We ran r2SCAN+rVV10 on C16H19IO3S (space group P-1, No. 2) and found that its nearest neighbours (C–H) is 1.08 Å, its nearest neighbours (C–O) is 1.36 Å, its nearest neighbours (C–C) is 1.37 Å, its nearest neighbours (O–S) is 1.45 Å and its nearest neighbours (C–I) is 2.10 Å. We ran r2SCAN+rVV10 on Sr2LaPaAs4 (space group P2/m, No. 10) and found that its nearest neighbours (Pa–As) is 2.84 Å, its nearest neighbours (La–As) is 3.04 Å and its nearest neighbours (Sr–As) is 3.10 Å. We ran r2SCAN+U on Ba3FeGe5O14 (space group C2) and found that its nearest neighbours (Ge–O) is 1.70 Å, its nearest neighbours (Fe–O) is 2.14 Å and its nearest neighbours (Ba–O) is 2.58 Å. When K3Er(SO4)3 (space group Pc) is calculated with r2SCAN, the nearest neighbours (S–O) is 1.46 Å, the nearest neighbours (Er–O) is 2.20 Å and the nearest neighbours (K–O) is 2.60 Å.